First-principles data

formula	system	functional	remark	result
a-O66.67Si16.67Zr16.67	iron-for-silicon substitution, mean over sites	HSE06	this method failed its lab check; a learned potential made the glass; only 2 of 6 sites gave a value	Hubbard correlation energy U_eff of the center with charge 0 0.63 eV; Hubbard correlation energy U_eff of the center with charge -2 2.14 eV
amorphous HfSiO4	Te on Hf's site, mean over sites	HSE06	this method failed its lab check; a learned potential made the glass	Hubbard correlation energy U_eff of the center with charge +1 -0.60 eV; Hubbard correlation energy U_eff of the center with charge 0 3.41 eV
a-Ga40O60	electrons trapped by the film itself, mean over sites	HSE06	this method failed its lab check; a learned potential made the glass; only 1 of 6 sites gave a value	Hubbard correlation energy U_eff of the center with charge -1 -1.99 eV
a-Al25Hf12.5O62.5	oxygen vacancy, mean over sites	HSE06	this method failed its lab check; a learned potential made the glass	Hubbard correlation energy U_eff of the center with charge +1 -0.19 eV; Hubbard correlation energy U_eff of the center with charge 0 1.07 eV
amorphous La2Si2O7	interstitial N, mean over sites	HSE06	this method failed its lab check; a learned potential made the glass	Hubbard correlation energy U_eff of the center with charge 0 0.45 eV; Hubbard correlation energy U_eff of the center with charge -1 0.68 eV; Hubbard correlation energy U_eff of the center with charge -2 -1.03 eV
a-La40O60	vanadium-for-lanthanum substitution, mean over sites	HSE06	this method failed its lab check; a learned potential made the glass	Hubbard correlation energy U_eff of the center with charge +1 0.72 eV; Hubbard correlation energy U_eff of the center with charge 0 0.82 eV
a-O71.43Ta28.57	interstitial iron atom, mean over sites	HSE06	this method failed its lab check; a learned potential made the glass; only 1 of 6 sites gave a value	Hubbard correlation energy U_eff of the center with charge +1 0.75 eV
a-Al50N50	arsenic-for-aluminum substitution, mean over sites	HSE06	this method failed its lab check in oxides; a learned potential made the glass	Hubbard correlation energy U_eff of the center with charge +1 -0.40 eV; Hubbard correlation energy U_eff of the center with charge 0 2.09 eV
amorphous O0.5714In0.1429Ga0.1429Zn0.1429	point defect H(i), mean over sites	HSE06	this method failed its lab check; a learned potential made the glass; only 1 of 12 sites gave a value	Hubbard correlation energy U_eff of the center with charge 0 -0.79 eV
a-O66.67Ti33.33	thallium-for-titanium substitution, mean over sites	HSE06	this method failed its lab check; a learned potential made the glass	Hubbard correlation energy U_eff of the center with charge -2 -1.08 eV
a-O66.67Te33.33	titanium-for-tellurium substitution, mean over sites	HSE06	this method failed its lab check; a learned potential made the glass; only 2 of 6 sites gave a value	Hubbard correlation energy U_eff of the center with charge -1 -0.53 eV
amorphous Si2N2O	interstitial Ag, mean over sites	HSE06	this method failed its lab check in oxides; a learned potential made the glass	Hubbard correlation energy U_eff of the center with charge 0 0.09 eV
a-O66.67Zr33.33	interstitial carbon atom, mean over sites	HSE06	this method failed its lab check; a learned potential made the glass	Hubbard correlation energy U_eff of the center with charge -3 -1.45 eV
amorphous Al2O3	interstitial Pt, mean over sites	HSE06	this method failed its lab check; a learned potential made the glass	Hubbard correlation energy U_eff of the center with charge +2 2.04 eV; Hubbard correlation energy U_eff of the center with charge +1 -0.06 eV; Hubbard correlation energy U_eff of the center with charge 0 2.59 eV
a-Hf18.18La18.18O63.64	nitrogen-for-oxygen substitution, mean over sites	HSE06	this method failed its lab check; a learned potential made the glass	Hubbard correlation energy U_eff of the center with charge 0 -0.01 eV
a-Nb28.57O71.43	carbon-for-oxygen substitution, mean over sites	HSE06	this method failed its lab check; a learned potential made the glass	Hubbard correlation energy U_eff of the center with charge +1 -0.56 eV
a-N18.18O45.45Si36.36	interstitial nickel atom, mean over sites	HSE06	this method failed its lab check in oxides; a learned potential made the glass; HSE06 spreads holes too much in silica	Hubbard correlation energy U_eff of the center with charge +1 2.52 eV
a-Si0.4286N0.5714	interstitial nickel atom, mean over sites	HSE06	this method failed its lab check in oxides; a learned potential made the glass	Hubbard correlation energy U_eff of the center with charge +1 1.57 eV
amorphous As2Se3	holes trapped by the film itself, mean over sites	HSE06	this method missed its lab check; a learned potential made the glass	Hubbard correlation energy U_eff of the center with charge +1 -0.34 eV
amorphous ZnSnO3	interstitial Cu, mean over sites	HSE06	this method failed its lab check; a learned potential made the glass	Hubbard correlation energy U_eff of the center with charge +2 2.00 eV